{"formula": "ordered Ta0.75Nb0.25Ru3", "sg": "Im-3m, #229", "xc": "r2SCAN meta-GGA", "density of states within about 0.4 eV of the Fermi level [states/eV per atom]": 1.056, "energy of mixing from NbRu3 and TaRu3 in the Pm-3m structure [meV/atom]": -0.488}
{"formula": "Ti2CuSb3", "sg": "P-4m2, #115", "case": "arsenic-for-antimony substitution (5-fold site), 1 of 12 replaced", "xc": "HSE06 hybrid DFT", "density of states within about 0.4 eV of the Fermi level [states/eV per atom]": 0.457}
{"formula": "Nb3Rh", "sg": "Pm-3n", "case": "Au substituting for Rh, 12.5% Au", "xc": "HISS", "density of states within about 0.4 eV of the Fermi level [states/eV per atom]": 0.608}
{"formula": "WV4Ti", "sg": "F-43m, #216", "case": "niobium-for-tungsten substitution, 1 of 4 replaced", "xc": "BLYP", "density of states within about 0.4 eV of the Fermi level [states/eV per atom]": 1.371}
{"formula": "GaCuPt2", "sg": "I4/mmm, #139", "case": "neutral antisite copper on the platinum sublattice, 32-atom simulation cell", "xc": "DFT (PBEsol)", "density of states within about 0.4 eV of the Fermi level [states/eV per atom]": 0.261}
{"formula": "Nb2Ti2Ge7Si", "sg": "C2, #5", "case": "neutral niobium vacancy (next to 8 Ge and 2 Si), 24-atom simulation cell", "xc": "optB86b-vdW", "density of states within about 0.4 eV of the Fermi level [states/eV per atom]": 0.389}
{"formula": "Ag3RhCa4", "sg": "R-3m, #166", "case": "neutral interstitial calcium, 32-atom simulation cell", "xc": "vdW-DF-C09", "density of states within about 0.4 eV of the Fermi level [states/eV per atom]": 0.522}
{"formula": "AgPd2Cr", "sg": "P4/mmm, #123", "xc": "DFT (PBEsol)", "density of states within about 0.4 eV of the Fermi level [states/eV per atom]": 0.856, "spin polarisation near the Fermi level [%]": 73.66, "shear modulus (Hill average) [GPa]": 70.49, "Young's modulus (Hill average) [GPa]": 184.7, "elastic constant C11 [GPa]": 225.8, "elastic constant C12 [GPa]": 114.0}
{"formula": "Ti", "sg": "P6/mmm", "case": "La substituting for Ti (14-fold site), 11.1% La", "xc": "HSE06 hybrid DFT", "density of states within about 0.4 eV of the Fermi level [states/eV per atom]": 0.820}
{"formula": "WBaO3", "sg": "Pm-3m, #221", "xc": "HSE06 hybrid DFT", "density of states within about 0.4 eV of the Fermi level [states/eV per atom]": 0.267}
{"formula": "ordered W0.8Mo0.2Si2", "sg": "Immm, #71", "xc": "SCAN", "density of states within about 0.4 eV of the Fermi level [states/eV per atom]": 0.092}
{"formula": "Au4InSb", "sg": "P2/c", "xc": "HSE06 hybrid DFT", "density of states within about 0.4 eV of the Fermi level [states/eV per atom]": 0.306}
{"formula": "Zr3V2Ge3", "sg": "P63/mcm", "case": "neutral V vacancy, 32-atom cell", "xc": "DFT (PBEsol)", "density of states within about 0.4 eV of the Fermi level [states/eV per atom]": 0.643}
{"formula": "ReRh3As4", "sg": "Pm, #6", "xc": "DFT (PBEsol)", "density of states within about 0.4 eV of the Fermi level [states/eV per atom]": 0.467}
{"formula": "BiInPt5", "sg": "P4/mmm, #123", "xc": "HSE06 hybrid DFT", "density of states within about 0.4 eV of the Fermi level [states/eV per atom]": 0.252}
{"formula": "SnCuTi2", "sg": "P4/mmm, #123", "case": "palladium-for-copper substitution, 1 of 8 replaced", "xc": "r2SCAN meta-GGA", "density of states within about 0.4 eV of the Fermi level [states/eV per atom]": 0.976}
{"formula": "Pd3Au3Ga2", "sg": "P-62m", "case": "Li substituting for Pd, 1 in 9", "xc": "HSE06 hybrid DFT", "density of states within about 0.4 eV of the Fermi level [states/eV per atom]": 0.304}
{"formula": "WScRa2O6", "sg": "Fm-3m, #225", "xc": "DFT (PBEsol)", "density of states within about 0.4 eV of the Fermi level [states/eV per atom]": 0.262}
{"formula": "D022 Pd3Nb", "case": "cadmium-for-palladium substitution (site 1 of 2), 1 of 27 replaced", "xc": "HSE06 hybrid DFT", "density of states within about 0.4 eV of the Fermi level [states/eV per atom]": 0.374}
{"formula": "GaCu4Ca2Si3", "sg": "P-4m2, #115", "case": "neutral copper vacancy (site 3 of 3), 30-atom simulation cell", "xc": "HSE06 hybrid DFT", "density of states within about 0.4 eV of the Fermi level [states/eV per atom]": 0.325}
{"formula": "CoNi2Cu3Al6", "sg": "Cmmm", "case": "Fe substituting for Ni, 1 in 4", "xc": "HSE06 hybrid DFT", "density of states within about 0.4 eV of the Fermi level [states/eV per atom]": 0.199, "spin polarisation near the Fermi level [%]": -13.91}
{"formula": "Ga4ZnAu3La2", "sg": "P-4m2, #115", "case": "aluminum-for-gallium substitution (site 1 of 3), 1 of 16 replaced", "xc": "HISS", "density of states within about 0.4 eV of the Fermi level [states/eV per atom]": 0.340}
{"formula": "AlPt2", "sg": "Pnma, #62", "case": "cadmium-for-aluminum substitution, 1 of 8 replaced", "xc": "DFT (PBEsol)", "density of states within about 0.4 eV of the Fermi level [states/eV per atom]": 0.389}
{"formula": "PdTi8Si2Sb4", "sg": "C2, #5", "case": "neutral interstitial silicon, 30-atom simulation cell", "xc": "r2SCAN+D3(BJ)-ATM", "density of states within about 0.4 eV of the Fermi level [states/eV per atom]": 0.679}